Simulation summary

Crystal & Case & Method & Remark & Stable charge state at the VBM of 4H-SiC [e] & Thermodynamically stable charge state with the Fermi level at the 4H-SiC CBM [e] \\
\hline
interstitial H near the interface of SiO$_{2}$ on the polar faces of 4H-SiC & 0.3 Å into the amorphous SiO2 from interface 2, the C face, (000-1), of 4H-SiC against SiO2, bonded to 1 C + 1 Si at charge +1, bonded to 1 Si at charge -1 & DFT-r2SCAN & one site in one model; shallow levels aren't counted; its depth differs with its charge & 1 & -1 \\